{"compound": "MnCo2", "space_group": "Cmcm", "system": "(010) surface, 6.3 Å film", "method": "MEAM (force field)", "E_surf [J m-2]": 1.7}
{"compound": "cotunnite-type manganous fluoride", "system": "(010) slab, 10.5 Å slab", "method": "GGA-PBEsol", "remark": "not the ground state; doubtful: the cells may differ in a second way, such as a distortion that only some of them made, so their differences needn't come from the stated change", "E_surf [J m-2]": 0.2}
{"compound": "orthorhombic La-Ni-Au compound LaNiAu2", "space_group": "Cmcm", "system": "(001) slab, 11.2 Å slab", "method": "HSE", "remark": "doubtful: it includes the strain energy of another functional's geometry", "E_surf [J m-2]": 1.1}
{"compound": "orthorhombic discandium trisulfide (Sc2S3)", "space_group": "Fddd", "system": "(001) slab, 21.8 Å slab", "method": "MS0", "remark": "doubtful: it includes the strain energy of another functional's geometry", "E_surf [J m-2]": 0.6}
{"compound": "hexagonal Pd-Cu-Sn compound PdCu2Sn2", "space_group": "P-6m2", "system": "(11-20) slab, 4.4 Å slab", "method": "GGA-PBEsol", "E_surf [J m-2]": 0.8}
{"compound": "monoclinic rubidium strontium tin selenide Rb2SrSn2Se4", "space_group": "C2/m", "system": "(100) slab, 7.9 Å slab", "method": "LAK", "remark": "doubtful: it includes the strain energy of another functional's geometry", "E_surf [J m-2]": 0.1}
{"compound": "ZrCuSi2", "space_group": "P4/nmm", "system": "(100) surface, 7.4 Å film", "method": "GGA-PBEsol", "E_surf [J m-2]": 2.1}
{"compound": "Al2BPAs2", "space_group": "P3m1", "system": "(11-20) surface, 9.4 Å film", "method": "HSE", "remark": "doubtful: it includes the strain energy of another functional's geometry", "E_surf [J m-2]": 0.4}